intermetallic SrLa7 (Immm, orthorhombic); r²SCAN; average volume per atom 39.5 Å³ per atom
SrFeRhAs2 (I-4m2); optB88-vdW; N(E) within ~0.4 eV of EF 0.608 states/eV per atom